oxygen vacancy near the a-Al2O3/a-InGa3Zn2O8 interface, site in the amorphous InGa3Zn2O8 film, 1.6 Å off interface 2, bonds to 1 gallium and 2 zinc by TASK (remark: one site in one model; one charge is only metastable; the glass itself may hold the carrier; includes a wider rearrangement of the stack; a lower structure may be missing; the same calculation in HSE06 missed its lab check) -> (+2/+1) charge transition level above the VBM of amorphous InGa3Zn2O8 3.70 eV
missing O atom with S added, near the boundary of amorphous HfO2 on amorphous InGa3Zn2O8, distance from interface 1 into the amorphous InGa3Zn2O8: 0.7 Å by DFT-r2SCAN (remark: one site in one model; the glass itself may hold the carrier; includes a wider rearrangement of the stack; the same calculation in HSE06 missed its lab check) -> (+4/0) charge transition level above the VBM of amorphous InGa3Zn2O8 1.44 eV